DFT results

Q: What does ωB97M-V/SMD//B3LYP-D4 with no outer waters give for the aqueous conversion of [TaO(C6H4O2)(OH)2(H2O)]⁻ (distorted octahedral, singlet, ligand bound by 2 phenolic O) to [TaO(C6H4O2)(OH)2]⁻ (square pyramidal, singlet, ligand bound by 2 phenolic O) (balanced by liquid water; ligand, in any protonation state: catecholate) (remark: not checked against measurements)?
A: The standard Gibbs free energy change at 25 °C is 8.4 kJ mol⁻¹.

Task: estimate the ωB97M-V//ωB97X-D3(BJ) result for the gas-phase dissociation InMe2(OtBu)⁺ → InMe(OtBu)⁺ + CH3 (remark: not checked against measurements).
Answer: E_diss at 0 K 0.92 eV

Q: What does LDA give for perovskite SrTiO3 with 1 In for Ti and 1 F for O in 8 formula units (lowest arrangement found, stress-free, space group P1, pseudocubic axes a ≤ b ≤ c, single domain at 0 K and fixed strain) (remark: the same calculation in r2SCAN+rVV10 missed its lab check; seems to include a switch that may be irreversible; the cell is polar, so this may be a frozen ferroelectric's response; omits the quantum motion that keeps real SrTiO3 non-polar)?
A: The εr along b between E = −1 and +1 MV/cm is 179, the field-induced polarization at 1 MV/cm along the b axis, for the stiffer field polarity is 8.44 μC/cm2, the b-axis energy storage density (ESD) at 1 MV/cm in the stiffer sense is 3.67 J/cm³, the field-induced polarization at 1 MV/cm along b in the softer sense is 23.05 μC/cm2 and the ESD at 1 MV/cm along b (softer bias polarity) is 6.31 J/cm³.

Q: What does scalar-relativistic r2SCAN give for the vanadium–zinc neutral-atom pair in isolation (lowest state found, referenced to the free atoms) (remark: not checked against measurements)?
A: The potential energy of interaction with the atoms 0.25 Å apart is 7524.8 eV, the potential energy of interaction with the atoms 0.3 Å apart is 4861.1 eV, the potential energy of interaction with the atoms 0.35 Å apart is 3319.3 eV, the potential energy of interaction with the atoms 0.4 Å apart is 2367.3 eV, the potential energy of interaction with the atoms 0.45 Å apart is 1661.2 eV and the potential energy of interaction with the atoms 0.5 Å apart is 1167.0 eV.

Q: What does r2SCAN ΔSCF on HSE06 geometries give for the mean line of the regular Ga atoms inside the β-Ga2O3 in a stack of amorphous-SiO2/β-Ga2O3(010) stack (remark: one small model of the interface)?
A: The difference of the Ga 2p binding energy from that of gaseous GaCl3 (the solid's counted from the valence band maximum of β-Ga2O3, and the gas's from the vacuum level) is -10.77 eV.

Task: estimate the RPBE//rev-vdW-DF2 result for Si2Cl6(ads) → SiCl2SiCl3(ads) + Cl(ads) on Si-terminated PtSi(011) (axes b < a < c) (remark: not checked against measurements).
Answer: reaction energy with each species adsorbed separately -1.31 eV

Q: What does RPBE//r2SCAN+rVV10 give for the reaction aniline → NHPh* + H* (by N-H scission) on bare ruthenium(0001) (1.01 nm² supercell) (remark: not checked against measurements)?
A: The ΔE_rxn (separated reactants → adsorbed products, surface annealed) is -0.82 eV.

Q: What does PBE0-D3(BJ)/SMD//B3LYP-D4 give for Si–H oxidation in Si(SiH3)2(OH)–H (Si cluster model) by CH3CO3H(aq) (3 additional explicit water molecules, 1 M etchant, stepwise oxidation) (remark: this method missed its lab check)?
A: The free energy of the product complex with respect to the isolated reactants at 25 °C is -420.5 kJ mol⁻¹.

Q: What does r2SCAN+rVV10 give for the reaction O-H* + MoOCl4 → O-MoOCl3* + HCl on amorphous Ta2O5 with 4.7 OH/nm² (1.27 nm² supercell) (remark: this method missed its lab check on barriers; a lower path may exist; a proton moves first, over the path's highest saddle; one patch of a glass that a learned potential made; other bonds change too; the slab has a lower form)?
A: The transition-state energy (relative to the separated reactants, after a proton's move) is -1.42 eV.

Q: What does HISS give for Ni(Hf) in monoclinic hafnium dioxide (P21/c, No. 14) (overall spin moment 1 μB when the defect charge is -1, 2 μB when it is -2) (remark: the spin is unsure; such values missed their lab check)?
A: The emission bandwidth at 0 K for electron capture by a center of charge -1 is 0.65 eV.

Q: What does scalar-relativistic r2SCAN give for the carbon–fluorine neutral-atom pair in isolation (lowest unrestricted SCF solution located)?
A: The difference between the numbers of majority- and minority-spin electrons at 0.05 Å is 3, the difference between the numbers of majority- and minority-spin electrons at 0.07 Å is 1, the difference between the numbers of majority- and minority-spin electrons at 0.1 Å is 1, the difference between the numbers of majority- and minority-spin electrons at 0.125 Å is 1, the difference between the numbers of majority- and minority-spin electrons at 0.15 Å is 3 and the difference between the numbers of majority- and minority-spin electrons at 0.2 Å is 3.

Task: estimate the r2SCAN+rVV10 result for (0001)-oriented wurtzite Al0.67Sc0.33N between shorted (111)-oriented platinum electrodes (8 cation planes thick, ordered alloy with zigzag chains of the rarer cation, at +1% biaxial strain, fcc Pt strained to fit the film, abrupt single-domain model, planes counted from the interface that the polarization points away from) (remark: not checked against measurements).
Answer: N(EF) in cation plane 1 0.021 per eV per cation, N(EF) in cation plane 2 0.0042 per eV per cation, N(EF) in cation plane 3 0.00045 per eV per cation, N(EF) in cation plane 4 0.00014 per eV per cation, N(EF) in cation plane 5 0.00040 per eV per cation and N(EF) in cation plane 6 0.0011 per eV per cation

Task: estimate the r2SCAN+rVV10 result for wurtzite AlN with Mg on 16.7% of the cation sites and Si on 16.7% of the cation sites ((0001) film at -2% biaxial strain, one quasi-random Al32Mg8Si8N48 cell) (remark: not checked against measurements).
Answer: lattice parameter a 3.054 Å and c 5.041 Å

Task: estimate the HSE06 on r2SCAN+rVV10 geometries result for a vacuum-separated Hf0.5Zr0.5O2 (100) slab containing 6 cation planes and constructed from the tetragonal structure (space group P42/nmc) (indices in the a, b, c = 3.6, 3.6, 5.2 Å setting, Hf/Zr alternating plane by plane, adsorbate-free) (remark: not checked against measurements).
Answer: parent bulk phase energy with the monoclinic (P21/c) bulk set to zero 124.3 meV per cation

Task: estimate the PBEsol ΔSCF on r2SCAN geometries result for Sb(Y) in bixbyite yttrium(III) oxide (charge +2, on the Y site with 6 O at 2.28 Å, atom: O with 1 Sb at 2.03 Å and 3 Y at 2.35 to 2.43 Å, 2.0 Å from the defect) (remark: such values missed their lab check).
Answer: O 1s core-level shift relative to the perfect crystal 1.22 eV

Task: estimate the r2SCAN+rVV10 result for a gain peak (mostly the skeletal bend at C bonded to two C and Si) in the infrared difference spectrum (after less before, reacting groups only, field normal to the surface, 20 cm-1 line width) of the step O-H* + SiPh(OMe)3 → O-SiPh(OMe)2* + MeOH on amorphous SiO2 with 4.1 OH/nm² (cell area 1.5 nm²) (remark: such values missed their lab check in r2SCAN+rVV10; one small patch, and a learned potential made the glass; the product may have lower forms).
Answer: harm. freq. 1149 cm-1